Computed values

1. TiAlYSrO6 [Pc]: r2SCAN density 5.24 g cm⁻³, formation energy ΔEcp relative to the most competing phases 46 meV atom⁻¹, cohesion energy 6.62 eV/atom
2. ZrAl2S5 [I-4]: r2SCAN+rVV10 density 3.12 g cm⁻³, formation energy ΔEcp relative to the most competing phases 54 meV atom⁻¹, cohesion energy 5.01 eV/atom
3. MnSc2HfSe6 [R3]: r2SCAN+rVV10 density 5.60 g cm⁻³, formation energy ΔEcp relative to the most competing phases 9 meV atom⁻¹, cohesion energy 5.11 eV/atom
4. PbTi9Si2C6 [P63/mmc]: r2SCAN density 5.63 g cm⁻³, formation energy ΔEcp relative to the most competing phases 13 meV atom⁻¹, cohesion energy 6.43 eV/atom, DOS(EF) 0.35 per eV per atom
5. Al2O3 [C2/m]: r2SCAN density 3.17 g cm⁻³, formation energy ΔEcp relative to the most competing phases 159 meV atom⁻¹, cohesion energy 6.29 eV/atom; vs expt.: density = 3600 kg/m³ (θ, approximate value); Al2O3 (hexagonal, R-3c): cohesive energy = 6.342 eV per atom (0 K)
6. α-Ti [P63/mmc]: r2SCAN density 4.59 g cm⁻³, cohesion energy 4.67 eV/atom, DOS(EF) 0.811 per eV per atom; vs expt.: density = 4.5 g/cm³ (wire), cohesive energy = 469.9 kJ/mol
7. TiRuTeO7 [C2]: r2SCAN+rVV10 density 5.98 g cm⁻³, formation energy ΔEcp relative to the most competing phases 18 meV atom⁻¹, cohesion energy 5.18 eV/atom
8. BiPo2O5F [P3m1]: r2SCAN density 9.44 g cm⁻³, formation energy ΔEcp relative to the most competing phases 89 meV atom⁻¹, cohesion energy 3.70 eV/atom
9. MgGeBi2 [P3m1]: r2SCAN+rVV10 density 7.41 g cm⁻³, formation energy ΔEcp relative to the most competing phases 46 meV atom⁻¹, cohesion energy 2.83 eV/atom, DOS(EF) 0.09 per eV per atom
10. TlFeTe2 [Fdd2]: r2SCAN+rVV10 density 6.94 g cm⁻³, formation energy ΔEcp relative to the most competing phases 19 meV atom⁻¹, cohesion energy 3.25 eV/atom
11. AuZn2SbO6 [Pmna]: r2SCAN+rVV10 density 7.42 g cm⁻³, formation energy ΔEcp relative to the most competing phases 71 meV atom⁻¹, cohesion energy 3.95 eV/atom
12. Cu2Ru5Hf [Pma2]: r2SCAN density 11.99 g cm⁻³, formation energy ΔEcp relative to the most competing phases 222 meV atom⁻¹, cohesion energy 5.70 eV/atom, DOS(EF) 0.87 per eV per atom
13. Ni6Fe6Th [P4/nmm]: r2SCAN density 9.19 g cm⁻³, formation energy ΔEcp relative to the most competing phases 51 meV atom⁻¹, cohesion energy 4.90 eV/atom, DOS(EF) 0.71 per eV per atom
14. Te [R32], no spin: r2SCAN+rVV10 density 5.05 g cm⁻³, cohesion energy 2.36 eV/atom; vs expt.: Te (P3121): cohesive energy = 199 kJ/mol (enthalpy of atomization); Te (metallic, P3121): density = 6.25 g/cm³ (293 K)
15. ZrGaSi2 [Pmma]: r2SCAN density 5.09 g cm⁻³, formation energy ΔEcp relative to the most competing phases 44 meV atom⁻¹, cohesion energy 4.92 eV/atom, DOS(EF) 0.25 per eV per atom
16. BaSr2Be6Al3As9 [P63]: r2SCAN density 4.30 g cm⁻³, formation energy ΔEcp relative to the most competing phases 107 meV atom⁻¹, cohesion energy 3.71 eV/atom
17. CdSb4Se4 [P-3m1]: r2SCAN+rVV10 density 6.07 g cm⁻³, formation energy ΔEcp relative to the most competing phases 29 meV atom⁻¹, cohesion energy 2.88 eV/atom, DOS(EF) 0.01 per eV per atom
18. Au2Co2Se5 [C2/m]: r2SCAN+rVV10 density 7.25 g cm⁻³, cohesion energy 3.63 eV/atom, DOS(EF) 0.379 per eV per atom
19. BaBeBF7 [P21]: r2SCAN density 3.69 g cm⁻³, formation energy ΔEcp relative to the most competing phases 34 meV atom⁻¹, cohesion energy 5.42 eV/atom
20. TiCuTeO5 [P21/c]: r2SCAN+rVV10 density 5.75 g cm⁻³, cohesion energy 5.07 eV/atom
21. Sb2SiS5 [P-1]: r2SCAN+rVV10 density 3.31 g cm⁻³, cohesion energy 3.67 eV/atom
22. CuCoO5As [P-1]: r2SCAN+U+rVV10 density 5.47 g cm⁻³, formation energy ΔEcp relative to the most competing phases 41 meV atom⁻¹, DOS(EF) 0.23 per eV per atom
23. InCuO [I4/mmm]: r2SCAN density 6.62 g cm⁻³, formation energy ΔEcp relative to the most competing phases 514 meV atom⁻¹, cohesion energy 3.57 eV/atom, DOS(EF) 0.19 per eV per atom
24. MgCu3Si4O12 [P21/m]: r2SCAN+U density 3.68 g cm⁻³
25. alpha-Ga2O3 [R-3c]: r2SCAN+rVV10 density 6.50 g cm⁻³, cohesion energy 5.06 eV/atom; vs expt.: density = 6.4666 g/cm³ (α, corundum); Ga2O3 (β, monoclinic, C2/m): cohesive energy = 4.9031 eV per atom (0 K)
26. rutile MnF2 [P42/mnm]: r2SCAN density 3.95 g cm⁻³, formation energy ΔEcp relative to the most competing phases -158 meV atom⁻¹, cohesion energy 4.55 eV/atom; vs expt.: density = 3.98 g/cm³ (single crystal), cohesive energy = 4.44 eV per atom (heats of formation)
27. Ga2S3 [Cmc21]: r2SCAN+rVV10 density 3.63 g cm⁻³, cohesion energy 3.86 eV/atom; vs expt.: Ga2S3 (Cc): density = 3.65 g/cm³ (298 K), cohesive energy = 3.92 eV per atom (heats of formation)
28. WScC [Pmmn], no spin: r2SCAN density 9.17 g cm⁻³, cohesion energy 6.83 eV/atom, DOS(EF) 0.692 per eV per atom
29. Ta2ZrGe3 [P1]: r2SCAN density 10.60 g cm⁻³, formation energy ΔEcp relative to the most competing phases 91 meV atom⁻¹, cohesion energy 6.01 eV/atom, DOS(EF) 0.19 per eV per atom
30. In2Ni2O5 [P-1]: r2SCAN+U density 7.00 g cm⁻³
31. RuMg3O6 [R-3]: r2SCAN density 4.20 g cm⁻³, formation energy ΔEcp relative to the most competing phases 59 meV atom⁻¹, cohesion energy 4.96 eV/atom, DOS(EF) 0.31 per eV per atom
32. Mo2Nb3C [P21/m]: r2SCAN density 8.76 g cm⁻³, formation energy ΔEcp relative to the most competing phases 52 meV atom⁻¹, cohesion energy 6.66 eV/atom, DOS(EF) 0.42 per eV per atom